Simulation summary

DFT (r2SCAN) run on intermetallic Mn6Co5Ni (Immm, no. 71), (001) face, film 6.0 angstroms in thickness (remark: doubtful) finished: spin polarisation near the Fermi level = -21.40 %
DFT (r2SCAN) run on intermetallic CoPt3 (I4/mmm, no. 139), (100) face, film 5.7 angstroms in thickness (remark: doubtful) finished: spin polarisation near the Fermi level = -33.19 %
DFT (PBEsol) run on intermetallic Fe4Co3 (R-3m, no. 166), (0001) face, film 5.7 angstroms in thickness (remark: doubtful) finished: spin polarisation near the Fermi level = -35.41 %
hybrid DFT (HSE06) run on intermetallic Co2RhPd12 (C2/m, no. 12) finished: spin polarisation near the Fermi level = -55.89 %, largest spin moment on one atom = 2.456 μB
r2SCAN+rVV10 run on 2H-niobium(IV) selenide, Ti_Nb, 1 out of 8 (remark: doubtful) finished: spin polarisation near the Fermi level = -35.03 %, net spin moment of the cell = 0.657 μB, largest spin moment on one atom = 0.650 μB
DFT (r2SCAN) run on niobium vanadium manganese selenide NbVMnSe4 (P1, no. 1), As_Se (next to 1 Mn, 1 Nb and 2 V), 1 out of 16 finished: spin polarisation near the Fermi level = 16.48 %, net spin moment of the cell = 0.992 μB, largest spin moment on one atom = 4.351 μB
r2SCAN+rVV10 run on intermetallic ScIrCoIn (F-43m, no. 216), (110) face, film 4.4 angstroms in thickness finished: spin polarisation near the Fermi level = -48.65 %, largest spin moment on one atom = 1.695 μB
r2SCAN+rVV10 run on Fe2AlGe (Pm-3m), Ga substituting for Ge (site 1 of 2), 1 in 8 (remark: doubtful) finished: spin polarisation near the Fermi level = -26.77 %, net spin moment of the cell = 3.952 μB, largest spin moment on one atom = 1.144 μB